DFT results

With HSE06, we obtain for a Na$_{\mathrm{Tl}}^{×}$ center in Cl$_6$Fr$_2$NaTl (#225) (40-atom cell) (remark: doubtful: the cell's symmetry or starting geometry may have kept it from a lower structure) a calculated gap between the highest occupied and lowest unoccupied levels of 0.000 eV, a total spin moment per cell of 2 Bohr magnetons and a max. atomic spin moment m$_s$ of 0.264 Bohr magnetons.